## the reaction CH2CHC* → CH2* + CHC* on Co/Si-terminated CoSi(100)
optB88-vdW//rev-vdW-DF2 results
remark: the same calculation in rev-vdW-DF2 missed its lab check
barrier height from the adsorbed reactant to the transition state: 1.53 eV

## Al(CH2CHCH2)I2* → Al(CH2CHCH2)I* + I* on Al/Ni-terminated NiAl(110)
r²SCAN+rVV10//rev-vdW-DF2 results
remark: the same calculation in rev-vdW-DF2 missed its lab check; a bond is so stretched that an adsorbate may be little more than its pieces
barrier height from the adsorbed reactant to the transition state: 0.21 eV